GaAlSb2 in C2/m | PBEsol | lowest ω_opt(Γ) (< 0 if imaginary) 36.42 cm-1 | directionally averaged lattice thermal conductivity κ_L at 300 K 14.84 W m⁻¹ K⁻¹ | directionally averaged lattice thermal conductivity at 300 K without isotope scattering 15.07 W m⁻¹ K⁻¹
hexagonal vanadium disilicide in P6_222, on the lattice of HfSi2 | r2SCAN | lowest ω_opt(Γ) (< 0 if imaginary) 138.6 cm-1
orthorhombic Pd5Hf in Cmmm, on the lattice of Pd5Zn | r2SCAN | lowest ω_opt(Γ) (< 0 if imaginary) 119.6 cm-1
rhombohedral Na2SnGeCl6 in R3, on the lattice of Na2SnGeBr6 | r2SCAN | lowest ω_opt(Γ) (< 0 if imaginary) 24.29 cm-1
monoclinic Nb4AsP3 in C2, -0.75% biaxial strain in the (001) plane | r2SCAN | lowest ω_opt(Γ) (< 0 if imaginary) 150.3 cm-1
Hg5S4Se in I-4 | r2SCAN | lowest ω_opt(Γ) (< 0 if imaginary) 21.85 cm-1
MnRh2Al3 in P4/mmm, +1.5% biaxial strain in the (001) plane, other dimensions held | SevenNet-0 (machine-learned potential) | lowest ω_opt(Γ) (< 0 if imaginary) 96.68 cm-1
hexagonal Mg3Y3CuSi2 in P-62m | PET-OMat-S (machine-learned potential) | lowest ω_opt(Γ) (< 0 if imaginary) 121.9 cm-1
orthorhombic Ca2BiSb2 in Immm | PBEsol | lowest ω_opt(Γ) (< 0 if imaginary) 46.76 cm-1
La4Pd2Zn2BC in I4/mmm, +1.2% uniaxial strain along [100] | PBEsol | lowest ω_opt(Γ) (< 0 if imaginary) -28.20 cm-1
rhombohedral Sc2ZnO4 in R3m, at 8 GPa | PBEsol | lowest ω_opt(Γ) (< 0 if imaginary) 89.19 cm-1 | lattice thermal conductivity κ_⊥ (normal to c) at 300 K 7.222 W m⁻¹ K⁻¹
Sc2C in P-3m1 | r²SCAN+D3(BJ) | lowest ω_opt(Γ) (< 0 if imaginary) 206.6 cm-1
cubic cadmium monoxide in Fm-3m, +2.4% biaxial strain in the (001) plane | PET-OMat-S (machine-learned potential) | lowest ω_opt(Γ) (< 0 if imaginary) 164.7 cm-1
tetragonal TaPd in P4/nmm, -0.8% uniaxial strain along [100] | PBEsol | lowest ω_opt(Γ) (< 0 if imaginary) 133.4 cm-1
rhombohedral CaZrBi2 in R-3m, +2.4% uniaxial strain along [1-100], other dimensions held | r2SCAN | lowest ω_opt(Γ) (< 0 if imaginary) 82.84 cm-1
hexagonal Sc2SbBi in P6_3/mmc, +1.5% biaxial strain in the (0001) plane | HSE06 | lowest ω_opt(Γ) (< 0 if imaginary) 56.89 cm-1